1. Y<sub>3</sub>Zr<sub>2</sub>Sn<sub>2</sub>Sb in Cmcm, No. 63, (100) surface: r2SCAN work function 2.99 eV
2. CaRu2O6 in P-31m: r2SCAN bulk modulus 111 GPa
3. Na<sub>3</sub>VO<sub>4</sub> in P-1, No. 2, He interstitial defect: r2SCAN (remark: in a cell of 16 atoms) binding energy of one added He atom -0.18 eV, volume that one added He atom takes up 32.0 Å³
4. LuAlTe<sub>3</sub> in Cmc2<sub>1</sub>, No. 36: HSE06+D3 theoretical least direct gap 1.49 eV, theoretical band gap with spin-orbit coupling 1.21 eV, density 6.19 g/cm³, energy above competing phases 17 meV/atom
5. WGa<sub>2</sub> in Cmcm, No. 63: r2SCAN volume 15.1 Å³/atom
6. W<sub>3</sub>Mo<sub>6</sub>Se<sub>4</sub>S<sub>38</sub> in C2, No. 5: HSE06+D3 theoretical least direct gap 2.31 eV, theoretical band gap with spin-orbit coupling 2.24 eV, density 3.82 g/cm³, energy above competing phases 51 meV/atom
7. CsCuSnO<sub>3</sub> in Cmcm, No. 63: HSE06 theoretical band gap 1.83 eV
8. Y(NH<sub>2</sub>)<sub>3</sub> in R-3, No. 148: r2SCAN shear modulus 9 GPa, Young's modulus 23 GPa
9. Gd<sub>3</sub>AlO<sub>6</sub> in Cmc2<sub>1</sub>, No. 36: r2SCAN bulk modulus 147 GPa
10. Sr<sub>16</sub>Sn<sub>7</sub>TeO<sub>32</sub> in P2/m, No. 10: r2SCANh formation energy -2.57 eV/atom
11. Ba<sub>2</sub>AgAsS in P6<sub>3</sub>/mmc, No. 194: HSE06 theoretical least direct gap 1.31 eV, theoretical band gap with spin-orbit coupling 0.94 eV
12. W<sub>2</sub>Co<sub>3</sub>Ge in P6<sub>3</sub>/mmc, No. 194, (11-22) surface, no spin: PBEsol work function 4.69 eV
13. CoRh<sub>4</sub>Ge<sub>2</sub> in P4/mmm, No. 123: r2SCAN density 10.32 g/cm³, energy above competing phases 36 meV/atom, cohesive energy 5.26 eV/atom, states at Fermi level 0.41 per eV per atom
14. Li<sub>4</sub>Sr<sub>3</sub>CaGa<sub>3</sub>AlN<sub>8</sub> in P-1, No. 2: r2SCAN density 4.45 g/cm³, energy above competing phases 25 meV/atom, cohesive energy 4.06 eV/atom
15. Cu<sub>2</sub>C<sub>3</sub>Se<sub>2</sub> in P2<sub>1</sub>/m, No. 11: r2SCAN theoretical band gap 0.00 eV
16. Sc<sub>2</sub>Pt<sub>2</sub>SnTe in P-4m2, No. 115, (112) surface: r2SCAN (remark: on (112), next to Pt, Sc and Sn) energy of H2's fragments side by side in r2SCAN -1.21 eV